First-principles data

1. Sn₃Si₇ (space group I-4m2, #119), -3% uniaxial deformation along [110]: HSE06 calculated E_gap 0.00 eV
2. Ti₂Pt₂Au₂InAl (space group P-4m2, #115): HSE06 calculated E_gap 0.00 eV
3. SrInAs (space group P3m1, #156): MVS calculated E_gap 0.66 eV
4. BeCd₃Te₄ (space group P-43m, #215): LDA calculated E_gap 0.99 eV